We ran BLYP on GaAlY2O6 in R-3, no. 148 (remark: doubtful: the cell and its end members may not have kept one structure) and found that its mixing energy relative to YAlO3 and YGaO3 in the R-3c structure is 5.266 meV/atom.